polar orthorhombic Hf$_{0.5}$Zr$_{0.5}$O$_2$ with Ge substituting for 6.25% of the cations, (111) epitaxial film, +1% biaxial strain, alloy modeled by one Hf$_{15}$Zr$_{15}$Ge$_2$O$_{64}$ SQS; r2SCAN+rVV10; average effective coordination number of Ge 5.6; mean bond length of germanium atoms 1.923 angstrom; average effective coordination number of Hf 6.4; mean bond length of hafnium atoms 2.120 angstrom; average effective coordination number of Zr 6.5; mean bond length of zirconium atoms 2.141 angstrom
ZrO$_2$ in the P21/c phase with Ge/(total cations) = 12.5% and the dopants filling adjacent cation sheets one at a time perpendicular to the polar cell's a axis, unstrained Zr$_{28}$Ge$_4$O$_{64}$ supercell; r2SCAN+rVV10; average effective coordination number of Ge 5.3; mean bond length of germanium atoms 1.902 angstrom; average effective coordination number of Zr 6.5; mean bond length of zirconium atoms 2.129 angstrom; average effective coordination number of O 3.1; mean bond length of oxygen atoms 2.092 angstrom
ZrO$_2$ with the monoclinic P21/c structure and 6.25% cationic substitution by Ge, epitaxially strained to the (001) plane of the polar phase at -1% biaxial strain, in its own lowest-energy orientation, single Zr$_{30}$Ge$_2$O$_{64}$ SQS; r2SCAN+rVV10; average effective coordination number of Ge 5.7; mean bond length of germanium atoms 1.927 angstrom; average effective coordination number of Zr 6.6; mean bond length of zirconium atoms 2.131 angstrom; average effective coordination number of O 3.3; mean bond length of oxygen atoms 2.115 angstrom
monoclinic (P21/c) Hf0.5Zr0.5O2 with Ge on 3.12% of the cation sites, stress-free, one quasi-random Zr16Hf15GeO64 cell; r2SCAN+rVV10; average effective coordination number of Ge 5.6; mean bond length of germanium atoms 1.931 angstrom; average effective coordination number of Hf 6.7; mean bond length of hafnium atoms 2.127 angstrom; average effective coordination number of Zr 6.6; mean bond length of zirconium atoms 2.134 angstrom